Within PBEsol, TaPbSe2 in P63/mmc, hexagonal is found to have a formation energy per atom of -0.7 eV per atom.